Simulation summary

LDA gives a (100) slab of tetragonal HfNbPd in P4/nmm, tetragonal (8.5 Å thick film) (remark: doubtful: it includes the strain energy of another functional's geometry) a γ_surf of 2.5 J m⁻².
MACE-MPA-0 (machine-learned potential) gives a (010) slab of orthorhombic YPtAg in Cmcm, orthorhombic (19.0 Å thick film) a γ_surf of 1.3 J m⁻².
r2SCAN gives a (11-20) slab of rhombohedral AuCrTe2 in R-3m, rhombohedral (9.9 Å thick film) a γ_surf of 0.5 J m⁻².
PET-OMat-S (machine-learned potential) predicts that a (0001) slab of hexagonal RhZn2Ga in P63/mmc, hexagonal (4.0 Å thick film) has a γ_surf of 1.0 J m⁻².
HSE06 gives a (10-10) slab of D019 Ti3In in P63/mmc, hexagonal (10.1 Å thick film) (remark: doubtful: it includes the strain energy of another functional's geometry) a γ_surf of 1.9 J m⁻².
r2SCAN predicts that the (001) surface of AuCu3Al2 in I41/amd (11.5 Å film) has a γ_surf of 1.8 J m⁻².
PBEsol predicts that a (11-20) slab of rhombohedral BaIrNiZn in R3m, rhombohedral (4.3 Å thick film) has a γ_surf of 1.2 J m⁻².
HSE06 gives a (100) slab of tetragonal Ag2CuSnSe4 in I-42m, tetragonal (11.4 Å thick film) (remark: doubtful: it includes the strain energy of another functional's geometry) a γ_surf of 0.5 J m⁻².
PET-OMAD-S (machine-learned potential) gives a (010) slab of orthorhombic PdIn2 in Fddd, orthorhombic (9.8 Å thick film) a γ_surf of 0.8 J m⁻².
HSE06 predicts that a (100) slab of orthorhombic Cu2Zn3 in Fdd2, orthorhombic (4.3 Å thick film) (remark: doubtful: it includes the strain energy of another functional's geometry) has a γ_surf of 0.9 J m⁻².
BEEF-vdW gives the (001) surface of HfMoGe in Pnma (12.4 Å film) (remark: doubtful: it includes the strain energy of another functional's geometry) a γ_surf of 2.2 J m⁻².
PBEsol predicts that a (10-10) slab of rhombohedral GaBiTe2 in R-3m, rhombohedral (5.1 Å thick film) has a γ_surf of 0.4 J m⁻².